Calculated properties

r²SCAN gives Ac$_{2}$BiO$_{2}$ (space group I4/mmm) a shear modulus of elasticity of 29 GPa and a Young's modulus E of 75 GPa.

r²SCAN gives Cu$_{4}$Hg$_{8}$PdGa$_{3}$S$_{16}$ (space group I$\bar{4}$) a bulk modulus B of 69 GPa.

HSE gives MgGa$_{2}$Te$_{4}$ (space group I$\bar{4}$) an E$_{f}$ of -0.61 eV per atom.

r²SCAN predicts that C15 ZrZn2 (space group Fd-3m) has an E$_{f}$ of -0.37 eV per atom. In experiments on it, the formation enthalpy is -148 kJ/mol (298 K).

the study of adsorption in HSE06+D4 (starting from r2SCAN's structures) gives the Ba$_{2}$InGaO$_{5}$ (141) surface (space group Imma) a fluorine adsorption energy E$_{ads}$ at the HSE06-D4 level of -0.894 eV.

r²SCAN predicts that Ti2MoZn (space group Fm-3m) has an E$_{f}$ of -0.18 eV per atom.

r²SCAN gives Pt$_{6}$Cu$_{5}$In (space group P2/m) a bulk modulus B of 205 GPa.

the study of doping limits (r2SCAN+rVV10, against HSE06's band edges) predicts that zinc telluride has an n-type dopability limit below the conduction-band minimum (CBM) of 0.52 eV, a p-type dopability limit above the valence band edge of -0.62 eV and a doping limit (lesser of n-type and p-type) of -0.62 eV.

r²SCAN gives CoAl$_{6}$ (space group C2/c) an E$_{f}$ of -0.17 eV per atom.

r2SCANh predicts that ZrTi$_{12}$Sn$_{3}$O$_{32}$ (space group C2) has a magnetization M of 0.00 Bohr magnetons per atom.

DD-r2SCANH with spin-orbit coupling predicts that Ba$_{4}$In$_{2}$Te$_{2}$Se$_{5}$ (space group P4/mbm) has a DD-r2SCANH minimum direct gap minus fundamental gap of 0.03 eV.

r2SCAN+rVV10 gives the CaNb$_{2}$Ir$_{2}$ (001) surface (space group I4/mmm) a surface formation energy of 1.71 J m-2.